Compound	Symmetry	Theory	Remark	Energy of mixing from Nb and Ta in the Im-3m structure [meV/atom]
TaNb3	Fm-3m	PBE	doubtful: it includes the strain energy of another functional's geometry	3.059
cubic Ta$_3$Nb	Fm$\bar{3}$m, no. 225	LAK	doubtful: it includes the strain energy of another functional's geometry	5.772